1. tantalum tungsten silicide (TaWSi) [Pnma], Mo$_{Ta}$, 1/8 substitution: PBEsol density of states N(E) averaged over approximately E$_F$ ± 0.4 eV 0.601 states/eV per atom